Simulation summary

amorphous In-Zn-O with In:Zn = 1:5, nearest metal to an H on metal at an O vacancy holding one H (charge +1) | LAK ΔSCF on r²SCAN geometries (remark: not checked against measurements; a learned potential made the glass; some sites include a lasting rearrangement of the glass) | 1σ spread of the Zn 2p core-level binding-energy shift over 5 sites where that atom is Zn: 0.19 eV
amorphous In-Ga-Zn oxide (In:Ga:Zn = 4:2:3), metal atom (of those within 4 Å) whose 1s level changes most at interstitial H (charge +1) | HSE06 ΔSCF on r²SCAN geometries (remark: not checked against measurements; a learned potential made the glass; some sites include a lasting rearrangement of the glass) | 1σ spread of the Zn 2p core-level binding-energy shift over 11 sites where that atom is Zn: 0.23 eV